Simulation summary

| Formula | Symmetry | System | Method | Remark | Result |
|---|---|---|---|---|---|
| Mo2VCsO8 | - | (10-10)-oriented film, around 15 Å in thickness | HISS | - | electron affinity 3.4 eV |
| VNb2Ta4C7 | R3m | Sn_Ta (site 3 of 4), 8.33% Sn-doped | DFT-r2SCAN | - | density of states within about 0.4 eV of the Fermi level 0.349 states/eV per atom |
| MgCu2O4 | Imma | - | DFT-r2SCAN | doubtful | density of states within about 0.4 eV of the Fermi level 0.461 states/eV per atom; largest spin moment on one atom 0.682 μB; spin polarisation near the Fermi level -62.07 % |
| ordered HgS0.5Se0.5(110) | I-42d | 10.6 Å thick film | DFT-r2SCAN | - | ionization energy 5.6 eV |